Computed values

Task: estimate the optB88-vdW//rev-vdW-DF2 result for the reaction SiH2Cl2* → SiHCl2* + H* on Si-terminated PtSi(011) (axes b < a < c) precovered with 15.8 Si per nm² (1.58 nm² cell) (remark: not checked against measurements; the surface itself rearranges; the layer rearranges into a higher form than its reference, and a lower one may exist; the layer rearranges into a lower form than its reference; an adsorbed state may be short-lived; the search may have missed a lower arrangement of the layer).
Answer: reaction energy E_rxn, non-interacting separate adsorbates -1.26 eV

Task: estimate the HSE06 result for a gallium dopant on an aluminum site complexed with an oxygen vacancy defect in theta-Al2O3 (charge +1, spin 1/2, on the Al site with 4 O at a mean 1.77 Å and the O site with 3 Al at a mean 1.83 Å, about Cs symmetry, nucleus: O with 3 Al at 1.76 to 1.83 Å, 3.34 Å from the atom with the most spin, mean of 2 alike) (remark: this charge is never the stable one).
Answer: ¹⁷O Fermi contact term -10.7 MHz, A_dip(¹⁷O) (A∥ = A_iso + 2A_dip) -2.45 MHz, ¹⁷O CQ 4.30 MHz, asymmetry parameter of the electric-field-gradient (EFG) tensor 0.34, Voronoi atomic spin population ρ 0.021 electrons and s-projected spin magnetization within the atom's PAW sphere 0.001 electrons

Q: What does r²SCAN+rVV10 give for the reaction O-H* + AlCl3 → O-AlCl2* + HCl (first ligand exchange) on hydroxylated β-Ga2O3(010) with 5.8 terminal and 5.8 bridging OH/nm² (1.37 nm² cell) (remark: not checked against measurements)?
A: The reactant adsorption energy (negative if bound) is -2.48 eV, the reaction energy from separated reactants to separated products is -1.63 eV, the energy change from the separated reactants to the separated products, at the energetically preferred site found is -2.47 eV, the energy of reaction from isolated reactants to adsorbed products, before any product desorbs is -2.13 eV and the E_des of the gaseous product is 0.50 eV.

Task: estimate the PBEsol + non-self-consistent spin-orbit coupling on rescaled r²SCAN geometries result for a free-standing 1.25 nm diameter [0001] nanowire of Re (P63/mmc) (37 atoms per repeat, 300 K, current along the wire) (remark: not checked against measurements).
Answer: ballistic electrical conductance for a chemical potential shift of -0.2 eV 9.84 G₀, ballistic electrical conductance for a chemical potential shift of -0.1 eV 10.3 G₀, ballistic electrical conductance for a chemical potential shift of +0.1 eV 8.88 G₀ and ballistic electrical conductance for a chemical potential shift of +0.2 eV 8.50 G₀

Q: What does HSE06 on r²SCAN geometries give for In on Si's site at the C core of the Frank partial of vacancy type in hexagonal SiC (P63mc) (4H polytype, Burgers vector 1/4[0001], line along ⟨11-20⟩, fault plane (0001), lowest core structure found, one defect per 12.3 Å of line) (remark: not checked against measurements)?
A: The equilibrium charge state q at the dislocation core for EF = E_VBM + Eg/2 is -1 e, the lowest-formation-energy charge state in the bulk crystal, EF at midgap is -1 e, the core-site defect level (+1/0) above bulk Ev is 1.11 eV, the core-site defect level (0/-1) above bulk Ev is 1.53 eV and the ε(0/-1) − E_VBM in the bulk is 0.36 eV.

Q: What does ωB97X-D3(BJ) give for the gas-phase oxidative addition Ru(dmbd)(CO)2 + PH3 → RuH(dmbd)(PH2)(CO)2 (dmbd: 2,3-dimethylbutadiene) (remark: a species has a lower, rearranged form)?
A: The Hirshfeld (stockholder) charge of ruthenium in the product is 0.27 e.

Q: What does r2SCAN give for a Zn atom (bonded to 4 O; 3.77 Å from the defect) at interstitial H (charge +1; as a hydroxyl; nearest metals Zn at 2.5 Å, Ga at 2.5 Å, Zn at 2.5 Å, Zn at 2.6 Å and Zn at 2.7 Å) in a-Ga-Zn-O (cation ratio Ga:Zn = 1:5) (remark: such values missed their lab check; a learned potential made the glass)?
A: The C_Q (e²qQ/h) of ⁶⁷Zn is -16.0 MHz and the EFG tensor asymmetry is 0.70.

Q: What does r2SCAN give for an H atom (nearest O at 0.982 and 2.42 Å; its O has Ga at 1.92 Å (which has 3 O), In at 2.13 Å (6 O)) at an O vacancy with one H 3.1 Å away (charge 0; as a hydroxyl; the missing O was bonded to 1 In and 2 Ga; the metals nearest to the vacant site are Ga at 1.5 Å, Ga at 1.5 Å, Ga at 3.0 Å, In at 3.0 Å and In at 3.4 Å) in a-In-Ga-O (cation ratio In:Ga = 1:5) (remark: a learned potential made the glass; this form is never the stable one in HSE06)?
A: The s-projected atomic spin population (PAW sphere) is -0.005 electrons.

Task: estimate the binary-encounter-Bethe (BEB) theory on G0W0 levels//ωB97X-D3(BJ) result for gaseous Mo(C6H6) (name: (benzene)molybdenum) (remark: not checked against measurements).
Answer: total electron-impact ionization cross section at the peak 24.8 Å² and electron impact energy at maximum σ_ion 64 eV

Task: estimate the r²SCAN molecular dynamics result for one impact of a neutral 25 eV Cl atom on fluorinated monoclinic HfO2(-111) at a coverage of 18.3 F nm⁻² (incident along the normal, on a line that passes 1.14 Å from F 1.0 Å above the top and 1.30 Å from Hf 0.5 Å below the top, slab at 0 K, depths below the host's highest atom, negative above it) (remark: one trajectory, not a mean).
Answer: kinetic energy (KE) of the substrate atoms at a simulation time of 35.4 fs 5.34 eV, kinetic energy (KE) of the substrate atoms at a simulation time of 41.6 fs 9.07 eV, kinetic energy (KE) of the substrate atoms at a simulation time of 74.3 fs 9.14 eV, kinetic energy (KE) of the substrate atoms at a simulation time of 106.4 fs 8.78 eV, kinetic energy (KE) of the substrate atoms at a simulation time of 152.2 fs 9.03 eV and kinetic energy (KE) of the substrate atoms at a simulation time of 211.3 fs 11.07 eV

Q: What does RPBE ΔSCF on r²SCAN+rVV10 geometries give for a surface Ta atom (bonded to 10 Ta, and to 2 O of the adsorbate; 0.1 Å above the adsorbate-free surface's top heavy atom; one of 2 alike) beside reacted O3 (split into 3 × O (on Ta)) on bare Ta(110) (coverage 0.81 per nm²) (remark: other products may be lower)?
A: The Ta 4f7/2 BE (vs. EF, one-point calibration to experiment) is 22.52 eV and the Ta 4f7/2 core-level shift with respect to the substrate line is 0.95 eV.

Task: estimate the r²SCAN+rVV10 result for the reaction Si-N + H2 → Si-H + H-N of one molecule with one Si-N bond in non-crystalline Hf2Si2O5N2 (at one 1.71 Å bond picked for a low transition state, with the attacked Si bonded to 2 O and 2 N, and the leaving N to 1 Si and 3 Hf at angles of 84°, 123° and 134° to the bond) (remark: a learned potential made the glass; other bonds change too; the attacked bond doesn't fully break).
Answer: ZPE-corrected minus uncorrected reaction energy (both measured from the free gas and the empty glass) 0.24 eV

Task: estimate the HSE06 result for Ag on Hf's site in HfZrO4 (Pc) (net spin 1 μB at charge 0 and 0 μB at charge -1).
Answer: mass-weighted displacement ΔQ between charge states 0 and -1 2.40 amu^½ Å and max. atomic displacement, 0/-1 0.23 Å

Q: What does ωB97M-V/SMD//B3LYP-D4 give for the intermediate for Cd-Te bond breaking in aqueous HBr etching of CdTe (cluster model Cd(OH)(H2O)2-TeH) (3 further explicit waters, etchant at 1 mol/L, its parts already together, a path on which the metal first binds the new group; at this point: with the bond whole and a new group other than water on the metal)?
A: The Cd–Te(leaving group) Wiberg bond index is 0.46, the net atomic charge of the cadmium centre from intrinsic atomic orbitals is 1.35 e, the net atomic charge of the leaving Te from IAO population analysis is -0.59 e and the Cd–Br Wiberg index for the newly created bond is 0.25.

Q: What does harmonic transition-state theory on r²SCAN+rVV10//rev-vdW-DF2 give for dissociation of adsorbed Si2Cl6 into 2 SiCl3* on Co/Si-terminated CoSi(100) precovered with 2.6 CH2CHCH2 nm⁻² (1.17 nm² cell) (remark: the same calculation in rev-vdW-DF2 missed its lab check on clean surfaces' barriers; the slab's lower magnetic state isn't used; may be too fast, as any rise to the separated fragments isn't counted)?
A: The base-10 logarithm of the reaction probability per incident gas molecule at 300 °C, if not blocked by the layer is -5.9.

Q: What does r2SCAN give for an O atom (bonded to 3 In and 1 Ga; 2.77 Å from the defect) at interstitial H (charge -1; as a hydroxyl; nearest metals In at 2.5 Å, Ga at 2.7 Å, In at 2.8 Å, In at 2.8 Å and Ga at 2.9 Å) in a-In-Ga-O (cation ratio In:Ga = 2:1) (remark: such values missed their lab check; a learned potential made the glass; it may ionize in a larger cell; metals trap two of the electrons, and in HSE06 such forms are almost never as stable as charge +1; includes a lasting rearrangement of the glass)?
A: The C_Q(¹⁷O) is 2.02 MHz and the EFG tensor asymmetry is 0.40.